Computed values

DFT-r2SCAN predicts that the Ba-Rh-Pt-Au compound Ba₆RhPtAu₂ in R3, #146 has a rigidity modulus of 9.3 GPa, a Young's modulus of 24.8 GPa, a Poisson's ratio of 0.34, a density of 6.19 g cm⁻³, a bulk modulus under hydrostatic loading of 25.1 GPa and a universal anisotropy index A^U of 0.19.

DFT-r2SCAN predicts that Y₂NiS (yttrium nickel sulfide) in Cmcm, #63 has a K_0 of 87 GPa.